Calculated properties

LAK on r²SCAN geometries predicts that an In atom (neighbours O at 2.00, 2.05, 2.12, 2.13 and 2.56 Å; nearest metal Ga at 3.17 Å; 4.63 Å from the defect) at an O vacancy (charge +1; the missing O was bonded to 3 Ga; nearest metals Ga at 1.8 Å, Ga at 2.1 Å, Ga at 3.0 Å, Zn at 3.1 Å and Ga at 3.5 Å) in amorphous In-Ga-Zn oxide (In:Ga:Zn = 1:4:1) (remark: a learned potential made the glass; this form is never the stable one in HSE06) has a s-orbital spin population in the atom's PAW sphere of 0.006 electrons, a p spin population ρ$_p$ inside the atom's PAW sphere of 0.001 electrons and a d-projected spin population within the atomic PAW sphere of 0.000 electrons.
HSE06 on r²SCAN geometries predicts that an O atom (bonded to 3 Ga; 3.58 Å from the defect) at an O vacancy holding one H (charge +1; as H on metal; the missing O was bonded to 3 Ga; nearest metals Ga at 1.6 Å, Ga at 1.9 Å, Ga at 3.0 Å, Ga at 3.2 Å and Ga at 3.6 Å) in amorphous gallium-zinc oxide (5:1 Ga:Zn) (remark: such values missed their lab check; a learned potential made the glass; includes a lasting rearrangement of the glass; the sign means little, as η is near 1) has a ¹⁷O quadrupole coupling constant (C_Q) of 5.22 MHz.
B3LYP-D4/C-PCM predicts that Si-N bond cleavage in Si(NHSiH$_3$)$_2$(NH$_2$)-NH$_2$ (silicon nitride cluster model) by HO$_2$⁻ in water, O-O bond of HO$_2$⁻ retained (3 further explicit waters, etchant at 1 mol/L, associative path) (remark: this method missed its lab check; ωB97M-V's Si-N barriers are far below those from measured etch rates) has a Gibbs free energy rise ΔG (25 °C, between the two barrier-defining points of ωB97M-V) of 44.2 kJ mol⁻¹.
optB88-vdW//rev-vdW-DF2 gives AlCp adsorbed on Al-terminated D023-ZrAl3(110) (remark: the same calculation in rev-vdW-DF2 missed its lab check) a formation energy (against AlCp(g)) of -1.70 eV and a formation energy relative to Al(s), CH$_4$(g) and H$_2$(g) of 4.89 eV.
PBEsol ΔSCF on r²SCAN+rVV10 geometries predicts that a C atom (bonded to 3 H and C; one of 4 alike) of intact adsorbed Si(OEt)4 on clean W(110) (coverage 0.88 per nm²) (remark: not checked against measurements; partly dissociated, with a bond stretched by over 18%; at best metastable, as a reacted form is lower) has a core-level C 1s binding-energy shift (relative to C bonded to 3 H and C in gaseous Si(OEt)4, after adding the adsorbate-free surface's work function) of -0.48 eV.
rev-vdW-DF2 gives Cu(Me-amd) adsorbed on Al-terminated θ-CuAl2(001) precovered with 2.2 Me-amd per nm² (1.83 nm² cell, Me-amd: N,N'-dimethylacetamidinate) (remark: the surface itself rearranges; it may split as it lands; the layer has a lower arrangement that the search missed) a shortest Cu–Al bond length between adsorbate and surface of 2.40 Å, a shortest bond from adsorbate Cu to surface Cu of 2.46 Å, a shortest N–Al bond length between adsorbate and surface of 2.01 Å, a longest carbon-nitrogen bond length in the adsorbate of 1.48 Å, an intra-adsorbate C–C bond length of 1.51 Å and a d(Cu–N) in the adsorbate of 2.09 Å.
ωB97M-V/SMD//B3LYP-D4 with 12 explicit outer waters and a learned potential's vibrations predicts that the aqueous conversion of [Hf(C2H4NO2)(C2H5NO2)(OH)(H2O)3]²⁺ (pentagonal bipyramidal, singlet, ligand bound by 1 amine N and 2 carboxyl O, protonated at amine N) to [Hf(C2H5NO2)2(OH)2(H2O)2]²⁺ (pentagonal bipyramidal, singlet, ligand bound by 3 carboxyl O, protonated at amine N ×2) (balanced by liquid water; ligand, in any protonation state: glycinate) (remark: not checked against measurements; unsure by about 10 kJ/mol) has a ΔG°(25 °C) of 23.0 kJ mol⁻¹.
r²SCAN+rVV10 with HSE06 band edges predicts that a $\mathrm{Nb_{Sb}}$ center in rhombohedral diantimony tritelluride (remark: a charge may not be stable; a further charge may be stable; this method missed its lab check) has a maximum stable charge state of 2 e.
HSE06 predicts that interstitial O near the interface of Al2O3 on GaN(0001) (2.2 Å into the GaN from interface 1, the Ga face, (0001), of GaN against Al2O3, bonded to 4 Ga at charge +2, bonded to 3 Ga at charge -2, Fermi level at the VBM of GaN, against O2 molecules) (remark: one site in one model; not checked against measurements) has a ΔE$_f$, charge state 0 of 1.31 eV and a ΔE$_f$, charge state -1 of 4.70 eV.
binary-encounter-Bethe (BEB) theory on G0W0 levels//ωB97X-D3(BJ) predicts that gaseous GeEt3Cl (name: chlorotriethylgermane) (remark: this method missed its lab check) has a maximum total electron ionization cross section σ$_{max}$ of 25.4 Å².
HSE06 on r²SCAN+rVV10 geometries gives In-La codoped zincblende AlN with 12.5% and 12.5% of the cations replaced, respectively (stress-free, one quasi-random Al36In6La6N48 cell) (remark: not checked against measurements) an energy difference from the wurtzite phase, E − E$_{wurtzite}$ of 53.1 meV per formula unit.
PBEsol ΔSCF on HSE06 geometries predicts that an O atom (bonded to 1 Zn at 1.96 Å, 2 In at 2.10 to 2.16 Å and 1 Ga at 2.14 Å; 5.0 Å from the defect's centre; 6.8 Å into the amorphous In3GaZn2O8 from the interface) at an O vacancy (charge +2; 6.8 Å into the amorphous In3GaZn2O8 from the interface) in a stack of amorphous In$_3$GaZn$_2$O$_8$ with an amorphous Al$_2$O$_3$ overlayer (remark: atoms' shifts narrowly missed their lab check; one small model of the interface; includes a wider rearrangement of the stack; an unsure alignment) has an O 1s core-level shift with respect to the mean binding energy in the interior of a-In$_3$GaZn$_2$O$_8$ without the defect of 0.09 eV, an O 1s core-level shift in the initial-state approximation, relative to the average for atoms inside the amorphous In$_3$GaZn$_2$O$_8$ in the absence of the defect of 0.15 eV and a ΔBE(O 1s), final-state component, w.r.t. avg. BE inside defect-free a-In$_3$GaZn$_2$O$_8$ of -0.06 eV.
r²SCAN ΔSCF predicts that a nearest-neighbor $\mathrm{F_{O}}$–$\mathrm{Al_{Si}}$ pair in orthorhombic disilicon dinitride oxide (Cmc2$_1$) (charge 0, atom: Al with 3 N at 1.79 to 1.80 Å and 1 F at 1.83 Å, part of the defect) (remark: such values missed their lab check, which had only other elements) has an Al 2p binding energy minus that of aluminum substituting for silicon in charge state -1 of 1.60 eV, an Al 2p initial-state CLS vs. Al_Si (q = -1) of 1.59 eV and a final-state contribution to the Al 2p core-level shift relative to Al on the Si site in charge state -1 of 0.01 eV.
LDA predicts that perovskite SrTiO3 with 4 Bi for Sr and 4 Sc for Ti in 8 formula units (one quasi-random cell, stress-free, space group Cc) (remark: not checked against measurements) has a calculated band gap of 2.74 eV.
RPBE on r²SCAN geometries predicts that Mn solute in tetragonal iridium(IV) oxide (P4$_2$/mnm) (rich limits set by the pure elements or spontaneous vacancies, ignoring other compounds) (remark: not checked against measurements) has a Q$_{int}$ (equilibrium, Ir-rich, from the most stable site) of 4.30 eV and a Q$_{int}$ (equilibrium, O-rich, from the most stable site) of 6.12 eV.
r²SCAN with a full core hole gives an O atom (neighbours Zn at 2.03 Å (which has 4 O), In at 2.18 Å (4 O), In at 2.42 Å (5 O), In at 2.42 Å (6 O); 2.07 Å from the defect) at an O vacancy (charge +2; the missing O was bonded to 1 In and 2 Zn; nearest metals Zn at 2.0 Å, Zn at 2.1 Å, In at 2.2 Å, Zn at 3.4 Å and Zn at 3.6 Å) in amorphous indium-zinc oxide (1:1 In:Zn) (1 eV broadening, energy scale calibrated to ZnO's measured peak) (remark: such values missed their lab check; a learned potential made the glass) an oxygen K-edge XAS onset (0.25 Mb cross-section threshold) of 530.22 eV, a centroid energy of the O K-edge absorption spectrum between 528 and 548 eV of 537.74 eV, a photon energy of the 1st of 2 absorption maxima at the oxygen K edge of 532.9 eV and an O K-edge NEXAFS peak energy (2nd peak out of 2) of 538.3 eV.